## Ba6SrBi3F8 (space group Pbam)
r2SCAN+rVV10 results
ΔH_f: -3.19 eV/atom

## Sr-Mg-Bi compound Sr2MgBi2 (space group Cmc21, no. 36)
r2SCAN+rVV10 results
bulk modulus: 31 GPa

## NaLi2Al3(N3)3N3 (space group Pmn21)
r2SCAN+rVV10 results
bulk modulus: 68 GPa

## bismuthinite (Bi2S3) (space group Pnma), (100) surface
r2SCAN+rVV10 results
surface energy per unit area: 0.30 J/m2

## VS2 (space group P63/mmc)
HSE06+D3 results
computed band gap E_g: 0.59 eV

## Tm5As2S4 (space group P2/m, no. 10), wavelength: 1064, thickness: 10
r2SCAN results
a*: -6
b*: -4
chroma in the L*a*b* color space: 7
flat-surface solar absorptance: 69 %
visible light transmission (VLT) at 10 nm film thickness: 64 %
photon-energy span of the hyperbolic band: 0.01 eV

## tin bismuth antimonide Sn6Bi3Sb (space group R3m, no. 160)
r2SCAN+rVV10 results
magnetic moment per atom: 0.00 μB/atom

## ThPa3C4 (space group Cmmm)
PBEsol results
magnetic moment per atom: 0.00 μB/atom

## AgAuHg (space group P3m1), wavelength: 633, thickness: 10
r2SCAN+rVV10 results
smallest principal value of ħω_p: 7.68 eV
middle principal plasma frequency normalised by the highest: 0.98
optical reflectivity at a wavelength of 633 nm: 85 %
−Re(ε)/Im(ε) at a wavelength of 633 nm: 2.35
CIELAB lightness: 91
a*: 2

## lanthanum germanide La4Ge3 (space group I-43d, no. 220)
r2SCAN results
mass density: 6.19 g cm⁻³
signed distance to the hull of all other phases (positive above): -49 meV/atom
E_coh: 4.88 eV/atom
Fermi-level density of states: 0.03 per eV per atom

## Sr3LaBi3 (space group R3c), temperature: 600, bands: hse06, carriers: electrons, doping: 19
AMSET without the carriers' screening of phonons (r2SCAN's bands fitted to HSE06's, with spin-orbit coupling) results
n-type carrier mobility at 600 K computed with AMSET: 14 cm² V⁻¹ s⁻¹
AMSET electron mobility along the second-best axis at 600 K: 7 cm² V⁻¹ s⁻¹
Fröhlich scattering fraction for electrons in the impurity-free crystal at 600 K: 93 %
Fröhlich scattering rate for electrons in the pristine material at 600 K: 184.3 per ps
AMSET-calculated mobility at 600 K for an electron concentration of 10¹⁹ cm⁻³: 13 cm² V⁻¹ s⁻¹
electrical conductivity at an electron concentration of 10¹⁹ cm⁻³ and 600 K (AMSET): 43 S/cm

## Nb-Ni-Zn compound NbNi2Zn (space group Fm-3m, no. 225)
revTPSS results
average volume per atom: 12.8 Å³ per atom

## NiPtS2Cl2 (space group R-3m, no. 166)
r2SCAN+rVV10 results
ΔH_f: -0.78 eV/atom

## In-Ga compound In6Ga (space group Pbcm, no. 57)
r2SCAN, from the optical spectrum results
plasma frequency of the conduction electrons: 5.78 eV

## SrAl2O(BO3)2 (space group R-3c, no. 167)
r2SCAN results
optical dielectric constant: 2.36
wavenumber of the lowest optical phonon at the Γ point: 20 cm^-1
highest zone-centre phonon wavenumber with the longitudinal-optical (LO) correction: 1406 cm^-1

## Ta-Pd compound TaPd2 (space group Immm, no. 71), (031) surface plane
r2SCAN+rVV10 results
electron work function: 4.79 eV

## protactinium ruthenium boride PaRu3B (space group Pm-3m, no. 221), (210) surface plane
r2SCAN results
electron work function: 3.62 eV

## BaSr2PN (space group P63/mmc)
r2SCAN results
mass density: 4.39 g cm⁻³
signed distance to the hull of all other phases (positive above): 48 meV/atom
E_coh: 3.72 eV/atom

## magnesium niobium cobalt antimonide MgNb2Co3Sb3 (space group Imm2, no. 44), temperature: 300
derived from AMSET without the carriers' screening of phonons (r2SCAN's bands fitted to HSE06's, with spin-orbit coupling), and from the phonons' Boltzmann equation (r2SCAN) results
peak p-type ZT at 600 K with the lattice thermal conductivity scaled from 300 K: 0.14

## Nb-Ni-Ir compound NbNiIr (space group Pnma, no. 62), (012) surface plane, no spin
r2SCAN results
surface energy per unit area: 2.46 J/m2

## Cu13Mg6Co3RhSb3O26 (space group R3, no. 146), temperature: 300, grain: 50
r2SCAN+U results
r2SCAN+U BTE 4ph share of heat-carrying phonon scattering at T = 300 K: 15.4 %
phonon mean free path at 50% cumulative lattice thermal conductivity at 300 K (BTE, r2SCAN+U): 273.3 nm

## Li2Si2O5 (lithium disilicate) (space group Ccc2, no. 37)
HSE06 results
computed direct gap E_g^dir: 7.24 eV

## palladium tin oxide Pd3SnO8 (space group P2/m, no. 10), temperature: 300
Boltzmann equation in the hybrid HSE06 results
average κ_L at 300 K (HSE06, BTE): 47.51 W/m-K
lattice thermal conductivity along the least conductive direction at 300 K (BTE, HSE06): 5.49 W/m-K
lattice thermal conductivity anisotropy ratio κ_max/κ_min at 300 K (BTE, HSE06): 18.84
HSE06-BTE average phonon linewidth normalized by frequency at 300 K: 0.41 %
HSE06 BTE fraction of phonon thermal conductivity arising from intermode tunneling at 300 K: 0.76 %

## Cs5OsTa4OF29 (space group P1, no. 1)
r2SCAN+rVV10 results
average volume per atom: 17.1 Å³ per atom